Computed values

oxygen vacancy near the a-SiO$_2$/a-InGaZnO$_4$ interface (model 2), 1.8 Å into the amorphous SiO2 from interface 1, total charge 0, reaction: Si-Si + HF → Si-F + H-Si by HISS (remark: one path at one site in one model; may include a change elsewhere in the stack; the reactants have a lower arrangement; not checked against measurements) -> forward barrier height 1.11 eV, ΔE$_{rxn}$ -3.14 eV
a-SiO$_2$ (4.1 OH/nm²), band of the symmetric C-H stretch of CH3 bonded to N (2 modes per cell) at the reacting site before the step O-H* + O-SiMe2(NMe2)* → (O)2SiMe2* + HNMe2 (earlier: SiMe2(NMe2)2 binds at O-H and loses NMe2 as HNMe2), 1.5 nm² surface cell by r²SCAN+rVV10 (remark: such values missed their lab check in r2SCAN+rVV10; one small patch, and a learned potential made the glass) -> lowest harmonic frequency in the band 2959 1/cm, upper end of the band's harmonic frequency range 2971 1/cm
short-circuited V/BaTiO$_3$/V heterostructure (tetragonal P4mm film, all layers (001)-oriented), 17 cation planes thick, ending in TiO2, bcc V strained to fit the film, abrupt single-domain model, at the interface that the polarization points toward by r²SCAN+rVV10 (remark: not checked against measurements; the electrode is strained by up to 5.9%) -> number of contacts from film Ba to electrode V, normalized by interface area 25.4 per nm², shortest Ba(film)–V(electrode) distance 4.41 Å, avg. contact length, film Ba to electrode V 4.41 Å
TiN(001)/ZrO$_2$(010)/TiN(001) heterostructure with ZrO$_2$ in the monoclinic phase, N atom (bonded to 5 Ti at 2.06 to 2.15 Å; in the electrode's outer plane) in a stack by LAK ΔSCF on r²SCAN geometries (remark: atoms' shifts narrowly missed their lab check; one small model of the interface; the stack has a lower, rebuilt form; the stack's own moments are left out) -> N 1s binding energy relative to the Fermi level, calibrated to one measured line 396.52 eV, N 1s CLS vs. mean BE inside the electrode -0.45 eV